{"compound": "orthorhombic Y3IrO(130) surface", "space_group": "Cmcm, No. 63", "method": "r2SCAN meta-GGA", "γ_surf [J m-2]": 1.1}
{"compound": "hexagonal CoAl3(10-11) surface", "space_group": "P63/mmc, No. 194", "system": "spin-restricted", "method": "r2SCAN meta-GGA", "γ_surf [J m-2]": 1.7}
{"compound": "hexagonal Pd6In2B(0001) surface", "space_group": "P63mc, No. 186", "method": "DFT (PBEsol)", "γ_surf [J m-2]": 1.3}
{"compound": "orthorhombic Sr5Cr2O7(110) surface", "space_group": "Immm, No. 71", "method": "r2SCAN meta-GGA", "γ_surf [J m-2]": 1.0}
{"compound": "MoB2S4", "space_group": "P-6", "system": "(10-13) surface", "method": "r²SCAN+rVV10", "remark": "perhaps lowered by a distortion", "γ_surf [J m-2]": 1.0}
{"compound": "tetragonal Ga3Al5Sb8(100) surface", "space_group": "P-4, No. 81", "method": "r²SCAN+rVV10", "γ_surf [J m-2]": 0.9}
{"compound": "tetragonal Cs2Li4SrGe24P24(110) surface", "space_group": "P4/m, No. 83", "method": "r²SCAN+rVV10", "remark": "perhaps lowered by a distortion", "γ_surf [J m-2]": 0.4}
{"compound": "KBa24Sb6I29", "space_group": "C2/m", "system": "(100) surface", "method": "r2SCAN meta-GGA", "γ_surf [J m-2]": 0.0}
{"compound": "tetragonal Ni2TiSn(110) surface", "space_group": "P4/mmm, No. 123", "system": "spin-restricted", "method": "r2SCAN meta-GGA", "γ_surf [J m-2]": 1.0}